Computed values

GeS$_2$ in non-crystalline form, reaction Ge-S + H2 → Ge-H + H-S of one molecule with one Ge-S bond, reaction at the bond whose TS lies lowest of those examined by r²SCAN+rVV10 (remark: barely checked against measurements; a learned potential made the glass; probably about 0.2 eV too low, to judge by coupled cluster on molecules; a higher saddle may lie on the way) -> ΔE‡ relative to the molecule's lowest minimum beside the bond 0.62 eV
monoclinic HfO2 (space group P21/c), In on Hf's site next to Nb on Hf's site, in its lowest form at each charge by DD-r²SCAN (remark: not checked against measurements) -> defect relaxation volume in charge state -1 at E$_F$ = E$_{VBM}$ 3.1 Å^3, ΔV$_{rel}$ (q = -1, E$_F$ = E$_C$) 1.9 Å^3
α-cristobalite SiO$_2$(101) surface with 4.9 single silanol groups per nm², band of the symmetric C-H stretch of CH3 bonded to Si (3 modes per cell) at the reacting site before the step O-SiMe3* + MoO2Cl2 → O-MoO2Cl* + SiMe3Cl (earlier: SiMe3(NMe2) binds at O-H and loses NMe2 as HNMe2), 1.6 nm² supercell by PBEsol (remark: not checked against measurements) -> IR intensity per cell with the field normal to the surface 1.6 km/mol
pristine (111) facet of Al, ordered monolayer of the carboxylic acid C7H5F9O2 (R-COOH → RCOO* + ½ H2, R = 1H,1H,2H,2H-perfluorohexyl), surface density 2.42 molecules per nm², 1 in each cell by r²SCAN+rVV10 on rev-vdW-DF2 geometries (remark: not checked against measurements; a thicker slab binds a little more weakly) -> reaction energy per molecule relative to the uncoated surface and gas-phase molecules (negative = favorable) -2.28 eV
anatase TiO2 with 1 Y for Ti and 1 interstitial Li in 16 formula units, lowest arrangement found, stress-free, space group P1 by DD-PBE0 on r²SCAN+rVV10 geometries (remark: not checked against measurements) -> computed band gap E$_g$ 3.49 eV
the reaction MoBr* → Mo* + Br* on Si-terminated Mo3Si(110) precovered with 14.8 Si per nm², 1.35 nm² cell by r²SCAN+rVV10//rev-vdW-DF2 (remark: the same calculation in rev-vdW-DF2 missed its lab check on clean surfaces' barriers; the surface itself rearranges; the layer has a lower arrangement that the search missed; the layer rearranges into a higher form than its reference, and a lower one may exist; the top lies below the separated reactants or products) -> energy barrier for the surface reaction from the adsorbed initial state 0.75 eV, E$_a$,rev (from separately adsorbed products) -0.17 eV
alpha-Al2O3 (space group R-3c), Ge on Al's site next to Ge on Al's site, in its lowest form at each charge by HSE06 (remark: the pair may not be bound; not checked against measurements) -> defect relaxation volume in charge state -2 at E$_F$ = E$_{VBM}$ 24.9 Å^3, ΔV$_{rel}$ (q = -2, E$_F$ = E$_C$) 8.5 Å^3, rate of change of the formation energy with equibiaxial tensile strain in (001), charge -2, Fermi level at the top of the valence band -979 meV/%, dE_f/dε for uniaxial stress ∥ [100] (ε > 0 in tension, q = -2, E$_F$ = E$_{VBM}$, min. over orientations) -371 meV/%, max ∂E$_{form}$/∂ε for [100] uniaxial stress, tension positive, maximum taken over orientations, charge state q = -2, ε$_F$ = VBM -328 meV/%
Si$_4$O$_5$N$_2$-covered Si(001), Si atom (bonded to 1 F at 1.62 Å, 1 O at 1.62 Å and 2 Si at 2.32 to 2.35 Å; bonded to the added F; 1.1 Å into the Si from the interface) at a regular Si-Si bond with added F (charge 0; spin moment 1 μB; 0.9 Å into the Si from the interface) in a stack by HSE06 ΔSCF (remark: atoms' shifts narrowly missed their lab check; one small model of the interface; the mean of any spin-split line; a bond of the stack has broken; the frozen core made Si's shifts 12% too large in test molecules) -> Si 2p binding energy shift with respect to the same atom without the defect 0.87 eV
Rh(CH$_2$CHCH$_2$)(CO)$_2$ on the (211) surface of rhodium precovered with 1.9 CH$_2$CHCH$_2$ species per nm², 1.07 nm² surface supercell by r²SCAN+rVV10//rev-vdW-DF2 (remark: the same calculation in rev-vdW-DF2 missed its lab check on clean surfaces; the layer rearranges into a higher form than its reference, and a lower one may exist; the slab's lower magnetic state isn't used) -> adsorption energy E$_{ads}$ (negative = bound) -4.09 eV, adsorption energy relative to that on the clean surface (positive = destabilized) 0.82 eV
hexagonal GaN, Mn–Mg complex (Mn$_{\mathrm{Ga}}$–Mg$_{\mathrm{Ga}}$), charge -1, spin 2, about Cs symmetry, nucleus: Mg with 4 N at 2.03 to 2.09 Å, part of the defect, 3.13 Å from the atom with the most spin by HSE06 (remark: the sign means little, as η is near 1) -> e²qQ/h for ²⁵Mg -3.14 MHz, quadrupole asymmetry parameter 0.92
4H-SiC, substitutional Cd on the Si site, 4H polytype, charge 0, spin 1, on the hexagonal site of Si, about Cs symmetry, nucleus: Si with 4 C at 1.86 to 1.89 Å, 1.86 Å from the atom with the most spin by PBEsol on HSE06 geometries -> net unpaired spin inside the atomic Voronoi polyhedron 0.013 electrons
single yttrium adatom on suspended monolayer PtS$_2$ (1T polytype) without defects by HSE06+rVV10 on r²SCAN+rVV10 geometries (remark: the same calculation in r2SCAN+rVV10 missed its lab check; at its deepest site the atom has taken the place of one Pt, which it pushed off) -> depth of the deepest binding site below the free-atom energy (positive if bound) 6.25 eV
loss of one O atom from adsorbed MoO$_2$I$_2$ to the Mo(321) surface, leaving MoOI$_2$* and O*, at an oxygen precoverage of 10.8 atoms per nm², 1.11 nm² surface supercell by harmonic transition-state theory on optB88-vdW//rev-vdW-DF2 (remark: the same calculation in rev-vdW-DF2 missed its lab check on clean surfaces' barriers; the layer rearranges into a higher form than its reference, and a lower one may exist; it may split as it lands; the barrier may be far too high, as the path may not begin at the reactant's lowest pose; the saddle has no imaginary mode on a rigid slab; may be too fast, as any rise to the separated fragments isn't counted) -> log10(k$_1$/s⁻¹), forward step, T = 200 °C 3.4, log10(k$_1$/s⁻¹), forward step, T = 300 °C 5.2, log10(k$_1$/s⁻¹), forward step, T = 400 °C 6.4
non-crystalline In-Ga oxide of metal composition In:Ga = 1:5, O atom (neighbours Ga at 1.82 Å (which has 4 O), Ga at 1.89 Å (5 O), In at 2.14 Å (6 O)), pristine, quenched model 6, 1 eV broadening, energies calibrated against the measured ZnO peak by r²SCAN with a full core hole (remark: not checked against measurements; a learned potential made the glass) -> O K-edge XAS peak cross-section (1st of 4 peaks) 1.12 Mb, cross section at the 2nd of 4 maxima in the O K-edge NEXAFS 0.83 Mb, O K-edge XANES peak cross-section (peak 3 of 4) 1.01 Mb, photoabsorption cross-section σ at O K-edge peak 4 of 4 0.50 Mb
surface-bound Al(CH$_3$CH(CH$_2$)CH$_3$)2F on Ni$_2$Al$_3$(10$\bar{1}$1) with aluminum termination by r²SCAN+rVV10//rev-vdW-DF2 (remark: the same calculation in rev-vdW-DF2 missed its lab check) -> adsorption energy E$_{ads}$ (negative = bound) -2.29 eV, E$_f$ (vs. Al(s), CH$_4$(g), HF(g), H$_2$(g)) 2.13 eV
reaction Co(Me-amd)2* → Co(CH3NC(CH2)NCH3)(Me-amd)* + H* on Si-terminated CoSi2(111) precovered with 2.0 Me-amd per nm², 1.49 nm² cell, Me-amd: N,N'-dimethylacetamidinate by harmonic transition-state theory on RPBE//rev-vdW-DF2 (remark: the layer rearranges into a higher form than its reference, and a lower one may exist; may be too fast, as any rise to the separated fragments isn't counted) -> base-10 logarithm of the reaction probability per incident gas molecule at 300 °C, if not blocked by the layer -30.3